Relaxed structures from a DFT study of Cr on Si's site at the 30° Shockley partial in Si (Fd-3m)

They can include metastable forms and reference structures, such as a clean host or a free molecule. Learned potentials proposed many of the starting structures, and made any amorphous part.

The defect in the dipole's cell (CrSi575, charge -2, net moment 2.6 μB), relaxed in r2SCAN:
576
Lattice="20.5541 -18.8822 0.9265 19.5229 18.8822 -0.7957 0 0 15.3992" pbc="T T T"
Si 11.988 9.034 -0.321
Si 27.569 9.817 -0.259
Si 16.496 5.89 -0.154
Si 25.385 6.665 -0.165
Si 25.363 9.014 -0.181
Si 14.228 9.817 -0.21
Si 14.249 12.185 -0.194
Si 16.549 3.534 -0.084
Si 23.232 3.528 -0.06
Si 23.173 5.881 -0.121
Si 18.722 6.669 -0.124
Si 18.702 9.026 -0.144
Si 20.927 9.807 -0.136
Si 20.935 12.164 -0.111
Si 23.156 12.949 -0.134
Si 16.492 12.959 -0.125
Si 16.547 15.32 -0.056
Si 23.192 15.305 -0.07
Si 21.022 2.74 -0.04
Si 18.792 16.108 -0.026
Si 12.382 -0.412 0.146
Si 18.917 -0.398 0.089
Si 14.552 0.39 0.076
Si 21.122 0.386 0.074
Si 19.053 -2.75 0.189
Si 12.426 -2.78 0.271
Si 25.776 -2.73 0.271
Si 28.089 -6.652 0.408
Si 10.289 -6.036 0.437
Si 10.287 -3.727 0.438
Si 30.319 -5.818 0.507
Si 30.338 -3.426 0.459
Si 8.049 -6.732 0.557
Si 5.877 -2.774 0.67
Si 32.617 -2.702 0.759
Si 5.952 -0.392 0.845
Si 32.785 -0.331 0.947
Si 3.788 0.409 0.934
Si 39.527 -0.405 1.067
Si 37.328 0.398 1.111
Si 4.064 2.764 1.159
Si 6.333 3.53 1.242
Si 6.378 5.895 1.319
Si 33.088 3.604 1.402
Si 33.133 5.94 1.461
Si 8.627 6.652 1.517
Si 30.946 2.682 1.633
Si 28.708 6.699 1.616
Si 28.691 9.04 1.635
Si 10.871 9.849 1.577
Si 9.188 -0.624 1.719
Si 10.951 2.695 1.679
Si 13.133 5.882 1.677
Si 26.51 5.883 1.747
Si 15.351 9.035 1.728
Si 13.174 3.519 1.762
Si 26.566 3.528 1.812
Si 19.84 5.881 1.809
Si 15.364 6.672 1.754
Si 22.059 6.663 1.803
Si 22.036 9.016 1.785
Si 17.585 9.813 1.777
Si 24.253 9.797 1.751
Si 24.253 12.146 1.773
Si 17.6 12.173 1.801
Si 19.831 12.955 1.821
Si 17.679 2.744 1.863
Si 24.36 2.743 1.864
Si 19.897 3.526 1.872
Si 19.882 15.313 1.89
Si 22.109 16.106 1.878
Si 15.6 -0.401 2.047
Si 22.28 -0.399 1.988
Si 11.248 0.369 2.042
Si 17.804 0.391 2.01
Si 24.486 0.389 1.96
Si 17.958 -16.113 2.083
Si 20.186 -15.32 2.07
Si 20.239 -12.961 2.147
Si 20.184 -3.534 2.121
Si 15.73 -2.755 2.135
Si 22.401 -2.751 2.128
Si 29.025 -0.254 2.071
Si 15.819 -12.158 2.195
Si 22.47 -12.176 2.166
Si 15.824 -9.81 2.227
Si 22.492 -9.814 2.199
Si 18.039 -9.025 2.193
Si 24.725 -9.031 2.247
Si 18.019 -6.673 2.184
Si 24.721 -6.665 2.229
Si 13.573 -5.909 2.246
Si 20.236 -5.889 2.176
Si 13.531 -3.555 2.197
Si 26.936 -3.49 2.23
Si 11.387 -9.069 2.347
Si 26.952 -5.862 2.306
Si 9.172 -2.884 2.329
Si 29.161 -2.631 2.318
Si 29.198 -9.848 2.402
Si 11.377 -6.731 2.372
Si 31.438 -6.651 2.463
Si 6.942 -5.959 2.499
Si 6.963 -3.619 2.545
Si 33.683 -5.887 2.643
Cr 31.271 0.463 2.597
Si 33.718 -3.518 2.701
Si 7.257 0.365 2.695
Si 35.982 -2.765 2.796
Si 2.715 -0.407 2.852
Si 0.525 0.4 2.897
Si 36.156 -0.4 3
Si 33.965 0.43 3.01
Si 7.48 2.706 3.15
Si 34.177 2.79 3.282
Si 32.019 6.7 3.41
Si 9.751 3.435 3.536
Si 29.832 3.626 3.515
Si 9.753 5.827 3.475
Si 29.794 5.956 3.534
Si 11.988 9.035 3.528
Si 11.987 6.654 3.576
Si 14.225 9.824 3.639
Si 27.583 9.804 3.584
Si 14.317 2.736 3.728
Si 27.669 2.746 3.744
Si 16.491 5.885 3.695
Si 23.182 5.88 3.725
Si 18.718 6.666 3.725
Si 25.395 6.668 3.676
Si 18.702 9.024 3.704
Si 25.369 9.019 3.665
Si 20.928 9.807 3.711
Si 14.24 12.195 3.654
Si 20.942 12.165 3.734
Si 23.166 12.95 3.712
Si 16.485 12.964 3.724
Si 21.028 2.741 3.805
Si 16.543 3.527 3.767
Si 23.237 3.526 3.783
Si 16.534 15.325 3.794
Si 23.214 15.308 3.774
Si 18.776 16.111 3.824
Si 18.957 -0.397 3.926
Si 25.523 -0.392 3.937
Si 21.162 0.388 3.909
Si 27.706 0.379 3.895
Si 21.273 -16.115 3.987
Si 16.871 -15.311 4.03
Si 23.516 -15.321 4.017
Si 19.06 -2.751 4.035
Si 14.444 0.386 3.954
Si 16.912 -12.957 4.103
Si 23.576 -12.962 4.094
Si 19.132 -12.172 4.081
Si 19.146 -9.816 4.114
Si 21.369 -9.033 4.12
Si 21.353 -6.677 4.108
Si 16.904 -5.895 4.11
Si 23.577 -5.897 4.137
Si 16.852 -3.542 4.059
Si 23.531 -3.54 4.074
Si 12.42 -2.776 4.128
Si 25.747 -2.739 4.114
Si 12.232 -0.43 4.05
Si 25.818 -12.186 4.161
Si 12.506 -9.848 4.24
Si 25.844 -9.818 4.185
Si 14.71 -9.036 4.162
Si 14.694 -6.686 4.158
Si 28.083 -9.034 4.3
Si 28.089 -6.654 4.255
Si 10.246 -5.917 4.293
Si 10.229 -3.555 4.301
Si 30.324 -3.439 4.292
Si 8.047 -6.73 4.406
Si 30.323 -5.827 4.355
Si 5.918 -2.794 4.511
Si 32.604 -2.714 4.631
Si 6.133 -0.431 4.633
Si 3.925 0.391 4.736
Si 39.456 -0.4 4.921
Si 32.881 -0.372 4.987
Si 37.248 0.401 4.968
Si 30.786 0.592 5.035
Si 4.084 2.756 4.997
Si 6.348 3.521 5.075
Si 33.113 3.604 5.249
Si 6.386 5.889 5.159
Si 33.126 5.941 5.317
Si 30.907 2.867 5.432
Si 8.632 6.651 5.362
Si 10.873 9.849 5.428
Si 10.924 2.68 5.544
Si 13.125 5.871 5.53
Si 28.703 6.7 5.492
Si 28.69 9.041 5.498
Si 13.16 3.503 5.616
Si 26.5 5.894 5.602
Si 15.358 6.665 5.603
Si 22.061 6.662 5.647
Si 15.35 9.029 5.573
Si 22.036 9.015 5.632
Si 17.584 9.809 5.623
Si 24.253 9.794 5.599
Si 24.25 12.143 5.625
Si 17.604 12.17 5.643
Si 17.683 2.744 5.709
Si 24.345 2.745 5.721
Si 19.9 3.527 5.718
Si 26.545 3.543 5.651
Si 19.843 5.881 5.656
Si 19.836 12.954 5.665
Si 19.889 15.313 5.728
Si 22.119 16.108 5.715
Si 28.862 -0.392 5.833
Si 17.829 0.392 5.832
Si 17.942 -16.116 5.938
Si 20.173 -15.322 5.925
Si 15.633 -0.402 5.853
Si 22.241 -0.401 5.87
Si 24.433 0.391 5.853
Si 20.231 -12.964 5.998
Si 15.815 -12.161 6.044
Si 22.461 -12.177 6.018
Si 22.484 -9.818 6.049
Si 18.036 -9.028 6.044
Si 18.015 -6.675 6.038
Si 20.232 -5.892 6.028
Si 13.538 -3.559 6.045
Si 20.178 -3.538 5.973
Si 15.735 -2.756 5.977
Si 22.394 -2.754 5.981
Si 11.098 0.349 5.992
Si 15.82 -9.811 6.078
Si 24.717 -9.039 6.099
Si 24.708 -6.677 6.078
Si 13.577 -5.911 6.087
Si 26.9 -3.524 6.075
Si 29.2 -9.848 6.25
Si 11.387 -9.073 6.169
Si 11.38 -6.736 6.171
Si 26.938 -5.887 6.153
Si 29.13 -2.714 6.162
Si 31.439 -6.65 6.315
Si 9.146 -2.874 6.306
Si 6.937 -5.963 6.352
Si 6.946 -3.625 6.422
Si 33.683 -5.883 6.501
Si 33.72 -3.51 6.572
Si 2.765 -0.403 6.638
Si 7.099 0.394 6.644
Si 35.987 -2.757 6.658
Si 0.566 0.399 6.691
Si 36.151 -0.394 6.905
Si 9.148 -0.621 6.96
Si 33.945 0.427 6.978
Si 7.452 2.725 7.019
Si 34.156 2.785 7.151
Si 9.746 5.833 7.328
Si 32.021 6.717 7.267
Si 9.736 3.445 7.391
Si 29.833 3.58 7.411
Si 29.813 5.928 7.404
Si 11.984 6.653 7.426
Si 11.989 9.033 7.377
Si 27.569 9.816 7.431
Si 16.497 5.888 7.542
Si 25.383 6.67 7.529
Si 25.362 9.018 7.517
Si 14.229 9.816 7.485
Si 14.253 12.185 7.498
Si 14.331 2.736 7.574
Si 27.649 2.768 7.583
Si 16.551 3.532 7.614
Si 23.226 3.53 7.637
Si 23.171 5.882 7.578
Si 18.723 6.668 7.573
Si 18.704 9.025 7.552
Si 20.929 9.806 7.56
Si 20.937 12.163 7.584
Si 23.158 12.947 7.562
Si 16.497 12.957 7.57
Si 16.556 15.316 7.637
Si 23.194 15.304 7.625
Si 27.771 0.416 7.733
Si 21.017 2.741 7.659
Si 18.801 16.107 7.669
Si 21.286 -16.116 7.827
Si 12.384 -0.412 7.846
Si 18.913 -0.398 7.791
Si 25.58 -0.396 7.778
Si 14.556 0.389 7.775
Si 21.115 0.387 7.776
Si 16.858 -15.317 7.888
Si 23.528 -15.325 7.855
Si 23.58 -12.966 7.936
Si 19.128 -12.175 7.932
Si 16.844 -3.539 7.912
Si 23.527 -3.538 7.925
Si 19.052 -2.751 7.888
Si 16.905 -12.96 7.956
Si 25.824 -12.194 8.005
Si 19.145 -9.818 7.965
Si 25.845 -9.825 8.033
Si 14.706 -9.034 8.014
Si 21.368 -9.034 7.972
Si 14.684 -6.684 8.011
Si 21.353 -6.677 7.959
Si 16.895 -5.892 7.962
Si 23.578 -5.896 7.988
Si 12.427 -2.78 7.97
Si 25.749 -2.747 7.967
Si 12.491 -9.819 8.093
Si 28.082 -9.039 8.149
Si 28.083 -6.66 8.106
Si 10.289 -6.037 8.134
Si 10.287 -3.727 8.137
Si 30.319 -5.836 8.208
Si 30.319 -3.447 8.155
Si 8.05 -6.733 8.252
Si 5.878 -2.775 8.366
Si 32.591 -2.708 8.502
Si 5.955 -0.393 8.535
Si 3.792 0.41 8.62
Si 39.558 -0.407 8.747
Si 37.369 0.398 8.788
Si 32.804 -0.36 8.916
Si 4.067 2.764 8.855
Si 6.335 3.53 8.94
Si 6.379 5.895 9.018
Si 33.111 3.609 9.12
Si 33.129 5.948 9.171
Si 8.627 6.651 9.216
Si 28.691 6.731 9.325
Si 28.683 9.065 9.34
Si 10.875 9.843 9.277
Si 9.186 -0.624 9.416
Si 10.951 2.695 9.378
Si 30.901 2.881 9.361
Si 13.134 5.881 9.377
Si 26.498 5.9 9.45
Si 15.354 9.03 9.422
Si 13.174 3.518 9.461
Si 26.543 3.547 9.51
Si 19.84 5.882 9.509
Si 15.365 6.669 9.451
Si 22.059 6.664 9.503
Si 22.035 9.017 9.485
Si 17.587 9.809 9.474
Si 24.253 9.799 9.451
Si 24.252 12.148 9.472
Si 17.606 12.168 9.496
Si 19.837 12.952 9.518
Si 17.679 2.744 9.564
Si 24.344 2.747 9.567
Si 19.896 3.527 9.573
Si 19.89 15.309 9.585
Si 22.116 16.105 9.574
Si 15.6 -0.4 9.749
Si 22.255 -0.4 9.703
Si 28.817 -0.374 9.697
Si 11.247 0.368 9.741
Si 17.805 0.392 9.715
Si 24.452 0.393 9.683
Si 17.966 -16.116 9.78
Si 20.191 -15.319 9.768
Si 20.24 -12.962 9.845
Si 20.179 -3.536 9.823
Si 15.73 -2.754 9.836
Si 22.395 -2.753 9.832
Si 15.819 -12.158 9.898
Si 22.47 -12.178 9.865
Si 15.821 -9.809 9.928
Si 22.487 -9.819 9.898
Si 18.038 -9.027 9.893
Si 24.72 -9.039 9.947
Si 18.017 -6.674 9.884
Si 24.709 -6.677 9.929
Si 13.573 -5.906 9.945
Si 20.233 -5.891 9.877
Si 13.532 -3.553 9.897
Si 26.898 -3.524 9.93
Si 11.386 -9.063 10.048
Si 26.939 -5.887 10.006
Si 9.171 -2.884 10.027
Si 29.123 -2.703 10.016
Si 30.888 0.617 9.958
Si 29.2 -9.849 10.102
Si 11.376 -6.726 10.072
Si 31.446 -6.657 10.162
Si 6.943 -5.96 10.198
Si 6.962 -3.62 10.243
Si 33.697 -5.901 10.342
Si 33.743 -3.537 10.405
Si 7.252 0.364 10.393
Si 36.013 -2.771 10.495
Si 2.737 -0.408 10.541
Si 0.555 0.4 10.582
Si 36.295 -0.415 10.7
Si 34.129 0.389 10.751
Si 7.479 2.705 10.849
Si 34.201 2.766 10.989
Si 32.027 6.716 11.119
Si 9.75 3.434 11.235
Si 9.752 5.826 11.175
Si 11.989 9.032 11.229
Si 29.797 3.715 11.26
Si 29.787 6.024 11.251
Si 11.987 6.652 11.276
Si 14.23 9.812 11.336
Si 27.579 9.813 11.293
Si 14.317 2.736 11.428
Si 27.655 2.772 11.434
Si 16.491 5.886 11.395
Si 23.179 5.883 11.429
Si 18.718 6.667 11.426
Si 25.39 6.675 11.383
Si 18.702 9.025 11.404
Si 25.365 9.025 11.368
Si 20.928 9.808 11.412
Si 14.253 12.178 11.351
Si 20.942 12.166 11.436
Si 16.495 12.953 11.422
Si 23.166 12.95 11.413
Si 21.025 2.743 11.51
Si 16.542 3.528 11.468
Si 23.234 3.529 11.491
Si 16.553 15.311 11.492
Si 23.214 15.308 11.475
Si 18.793 16.106 11.521
Si 18.955 -0.395 11.635
Si 25.532 -0.393 11.643
Si 21.159 0.39 11.626
Si 27.708 0.406 11.602
Si 21.283 -16.114 11.683
Si 16.885 -15.314 11.729
Si 23.523 -15.32 11.714
Si 19.06 -2.749 11.739
Si 14.442 0.387 11.655
Si 16.918 -12.957 11.803
Si 23.579 -12.96 11.793
Si 19.138 -12.171 11.78
Si 19.147 -9.815 11.814
Si 21.371 -9.032 11.821
Si 21.354 -6.675 11.81
Si 16.906 -5.892 11.811
Si 23.579 -5.895 11.839
Si 16.853 -3.539 11.76
Si 23.529 -3.538 11.778
Si 12.419 -2.774 11.827
Si 25.749 -2.742 11.823
Si 12.229 -0.429 11.75
Si 25.821 -12.185 11.86
Si 12.509 -9.834 11.943
Si 25.846 -9.818 11.885
Si 14.714 -9.028 11.863
Si 14.695 -6.68 11.859
Si 28.085 -9.034 12
Si 28.092 -6.655 11.956
Si 10.244 -5.913 11.993
Si 10.227 -3.552 12.001
Si 30.343 -3.445 11.995
Si 8.044 -6.724 12.111
Si 30.331 -5.834 12.051
Si 5.919 -2.794 12.212
Si 32.637 -2.733 12.327
Si 6.131 -0.431 12.336
Si 3.922 0.391 12.441
Si 30.953 0.609 12.425
Si 39.529 -0.408 12.617
Si 33.021 -0.4 12.651
Si 37.353 0.4 12.661
Si 4.085 2.756 12.698
Si 6.348 3.52 12.775
Si 33.14 3.609 12.944
Si 6.387 5.889 12.86
Si 33.141 5.948 13.017
Si 30.94 2.861 13.087
Si 8.632 6.651 13.062
Si 10.873 9.85 13.128
Si 10.923 2.68 13.244
Si 13.124 5.871 13.231
Si 28.703 6.711 13.22
Si 28.689 9.05 13.21
Si 13.158 3.504 13.316
Si 26.502 5.897 13.304
Si 15.358 6.664 13.304
Si 15.35 9.028 13.276
Si 22.034 9.017 13.335
Si 17.585 9.808 13.326
Si 24.251 9.796 13.303
Si 24.248 12.145 13.328
Si 17.604 12.169 13.349
Si 17.682 2.746 13.411
Si 24.352 2.745 13.424
Si 19.899 3.529 13.421
Si 26.551 3.545 13.364
Si 19.841 5.883 13.358
Si 22.059 6.664 13.351
Si 19.836 12.954 13.368
Si 19.89 15.312 13.434
Si 22.12 16.108 13.419
Si 29.014 -0.34 13.453
Si 17.824 0.394 13.535
Si 17.965 -16.113 13.636
Si 20.189 -15.315 13.623
Si 15.63 -0.401 13.554
Si 22.267 -0.397 13.578
Si 24.472 0.393 13.574
Si 20.24 -12.958 13.698
Si 15.827 -12.154 13.743
Si 22.469 -12.171 13.718
Si 22.491 -9.811 13.749
Si 18.041 -9.024 13.745
Si 18.019 -6.671 13.738
Si 20.236 -5.888 13.729
Si 13.537 -3.557 13.745
Si 20.182 -3.534 13.675
Si 15.734 -2.754 13.677
Si 22.4 -2.75 13.686
Si 11.095 0.349 13.692
Si 15.825 -9.805 13.778
Si 24.725 -9.029 13.799
Si 24.72 -6.665 13.778
Si 13.577 -5.909 13.788
Si 26.928 -3.501 13.777
Si 11.387 -9.066 13.872
Si 11.379 -6.73 13.872
Si 26.954 -5.87 13.853
Si 29.166 -2.679 13.852
Si 29.201 -9.848 13.951
Si 31.441 -6.649 14.018
Si 9.145 -2.873 14.007
Si 6.935 -5.96 14.057
Si 6.944 -3.622 14.126
Si 33.695 -5.906 14.193
Si 33.74 -3.545 14.261
Si 36.002 -2.769 14.346
Si 7.095 0.393 14.349
Si 2.768 -0.403 14.354
Si 0.57 0.398 14.415
Si 36.243 -0.41 14.558
Si 34.077 0.424 14.599
Si 9.145 -0.62 14.663
Si 7.45 2.724 14.72
Si 34.18 2.785 14.848
Si 9.745 5.833 15.029
Si 32.028 6.718 14.963
Si 9.735 3.444 15.092
Si 29.886 3.514 15.12
Si 29.84 5.881 15.097
Si 11.983 6.654 15.127
Si 14.33 2.736 15.274
Si 27.682 2.76 15.276
Si 27.931 0.425 15.441
Si 21.288 -16.115 15.531
Si 25.693 -0.378 15.473
Si 16.872 -15.309 15.579
Si 23.529 -15.324 15.557
Si 23.582 -12.964 15.638
Si 19.137 -12.169 15.631
Si 16.845 -3.538 15.611
Si 23.548 -3.525 15.625
Si 16.916 -12.954 15.654
Si 25.825 -12.192 15.706
Si 19.152 -9.812 15.664
Si 25.848 -9.821 15.733
Si 14.708 -9.034 15.713
Si 21.375 -9.027 15.671
Si 14.685 -6.684 15.71
Si 21.363 -6.669 15.659
Si 16.896 -5.892 15.662
Si 23.59 -5.884 15.688
Si 12.493 -9.819 15.79
Si 28.084 -9.033 15.849
